Computed values

The reaction Hf* + THF(g) → Hf(THF)* at a top Hf atom (originally bonded to 4 O and 3 Cl) on chlorine-terminated m-HfO2(-111) with a Cl surface density of 9.2 nm⁻² (surface area of 1.31 nm² per cell) was studied in rev-vdW-DF2//r²SCAN+rVV10 (remark: not checked against measurements; includes the strain of a crowded layer; may include a rearrangement of the surface), where its ligand-uptake reaction energy equals -1.66 eV. The reaction Al(HCOO)2* + HCOOH(g) → Al(HCOO)3* + H* (on O) at a top Al atom (originally bonded to 3 O) on α-Al2O3 (0001), clean surface (surface area of 1.37 nm² per cell) was studied in RPBE//r²SCAN+rVV10 (remark: not checked against measurements), where its ligand-uptake reaction energy equals -1.44 eV. Within RPBE//r²SCAN+rVV10, the reaction AlCl2* + F* + HCl(g) → AlCl3* + HF(g) at a top Al atom (originally bonded to 5 F) on α-phase AlF3(11-20) (surface area of 1.39 nm² per cell) (remark: not checked against measurements; a state may be metastable) is found to have a ligand-uptake reaction energy of 1.10 eV. The reaction Zr(hfac)* + F* + Hhfac(g) → Zr(hfac)2* + HF(g) at a top Zr atom (originally bonded to 6 F) on β-ZrF4(100) (1.54 nm² cell) was studied in ωB97M-V//r²SCAN+rVV10 (remark: not checked against measurements; crowded by its periodic images), where its ligand-uptake reaction energy equals 0.10 eV. The reaction Ga* + Hhfac(g) → Ga(hfac)* + H* (on O) at a top Ga atom (originally bonded to 3 O) on bare β-Ga2O3(010) (1.37 nm² cell) was studied in RPBE//r²SCAN+rVV10 (remark: not checked against measurements; the surface is metastable, as it has a lower form), where its ligand-uptake reaction energy equals -1.09 eV.